Computed values

Formula & Symmetry & System & Theory & Remark & Result & expt. \\
\hline
ZrSnS4 & P2/m & - & r2SCAN+D3(BJ) & doubtful: the gap is so narrow that the bands may be inverted & hole mass (harmonic mean over directions) 0.641 m_e & - \\
Zn6SeTe5 & C2 & - & SevenNet-0+D3(BJ) (machine-learned potential) & - & energy of formation -0.44 eV/atom & - \\
Au2Bi & Fd-3m & neutral Au vacancy, 24-atom cell, Bi-rich & optB86b-vdW & doubtful: it includes the strain energy of another functional's geometry & defect formation energy 0.86 eV & - \\
Pt3TeSe5 & P3m1 & P substituting for Se (site 3 of 5), 1 in 20 & PBE+D3(BJ) & - & density of states within about 0.4 eV of the Fermi level 0.293 states/eV per atom & - \\
Mg2Cd4SSe5 & P3m1 & - & PET-OMAD-S (machine-learned potential) & - & bulk modulus 50 GPa & - \\
Mg3MnO4 & C2/m & neutral Mg on the Mn site (Mg_Mn), 32-atom supercell & DFT (PBEsol) & - & mean outward shift of the defect site's first shell of neighbours -0.047 Å; largest shift of a host atom 0.056 Å & - \\
Bi2Sb2SeSTe4 & - & Sn on the Sb site (Sn_Sb) (site 2 of 2) in a sheet, 1 of 4 replaced & PBEsol+D3 & doubtful & net spin moment of the cell 0.477 μB; largest spin moment on one atom 0.058 μB & - \\
ScInO3 & R-3 & neutral Sc vacancy, 40-atom cell & r2SCAN meta-GGA & - & mean outward shift of the defect site's first shell of neighbours 0.216 Å; largest shift of a host atom 0.289 Å & - \\
2H-WS2 & P63/mmc & - & r2SCAN meta-GGA & doubtful: it includes the strain energy of another functional's geometry & energy of formation -0.90 eV/atom & formation enthalpy = -0.8962 eV/atom (C7, 298.15 K) \\
In6As5Sb & Cm & (010) face, 19.6 Å thin film & RPBE+D3 & - & electron affinity 4.23 eV & - \\
hcp Zn & P63/mmc & (0001) face, 12.3 Å thin film & PET-OMat-S (machine-learned potential) & - & surface energy 0.40 J/m2 & surface energy = 0.575 J/m² (hcp, single crystal, (0001) face, cleavage) \\
CoPtAgAl & F-43m & - & DFT (PBEsol) & - & calculated band gap 0.00 eV & - \\